Computed values

a 6-atom Ni cluster on a free monolayer of MoS2, with one top S in 16 missing, unreacted with the surface by r²SCAN+rVV10 (remark: this method missed its lab check; the flat form isn't level) -> energy of the heaped or upright form less the flat-lying form -0.26 eV
a 4-atom Mo cluster on monolayer 1T-PtSe2, unreacted with the surface by DFT (PBEsol) (remark: the same calculation in r2SCAN+rVV10 missed its lab check; rests on an intact structure that is metastable against reacting with the surface; the heaped form may be barely stable, or a saddle; the flat form isn't level) -> energy of the heaped or upright form less the flat-lying form -0.31 eV
a 3-atom Ru cluster on TiN(111), with a full layer of NH in the places of the next N, unreacted with the surface by r²SCAN+rVV10 (remark: this method missed its lab check; rests on an intact structure that is metastable against reacting with the surface; its magnetic state differs between methods; an idealized termination; the flat form isn't level) -> energy of the heaped or upright form less the flat-lying form -0.89 eV
a 3-atom Sb cluster on W(110), unreacted with the surface by RPBE (remark: the same calculation in r2SCAN+rVV10 missed its lab check) -> energy of the heaped or upright form less the flat-lying form 2.84 eV
a 4-atom Ta cluster on hydroxylated α-Al2O3(0001), with 15.3 bridging OH per nm², unreacted with the surface by rev-vdW-DF2 (remark: the same calculation in r2SCAN+rVV10 missed its lab check; rests on an intact structure that is metastable against reacting with the surface; the flat form isn't level) -> energy of the heaped or upright form less the flat-lying form -0.66 eV
4-atom Cu cluster on Ru(0001), with a full layer of H in fcc hollows, no reaction with the surface by r²SCAN+rVV10 (remark: this method missed its lab check; rests on an intact structure that is metastable against reacting with the surface) -> energy of the heaped or upright form less the flat-lying form -0.04 eV
5-atom nickel cluster on the bare (001) face of β-Mo2N, no reaction with the surface by r²SCAN+rVV10 (remark: this method missed its lab check; the slab's magnetism may be an artefact; the flat form isn't level) -> energy of the heaped or upright form less the flat-lying form 0.62 eV
6-atom Ru cluster on the Mo(110) surface, no reaction with the surface by DFT (PBEsol) (remark: the same calculation in r2SCAN+rVV10 missed its lab check) -> energy of the heaped or upright form less the flat-lying form 1.55 eV